crystal; case; method; remark; relative energy of the transition state, with the separated reactants as zero [eV]; barrier for the reverse step, starting from the adsorbed products [eV]
bixbyite-structure In2O3(111) fluorinated to 3.4 F per nm²; "ligand transfer F* + Al(CH3)3 → CH3* + AlF(CH3)2, which hands CH3 to a top In atom (originally bonded to 3 O and 3 F; already with 1 CH3 in place of as many F), 1.78 nm^2 surface supercell"; rev-vdW-DF2//r2SCAN+rVV10; "r2SCAN+rVV10 missed its lab check on barriers; a higher saddle may lie on the way; other bonds change too; the barrier may be largely the molecule's release from another site"; -0.14; 2.24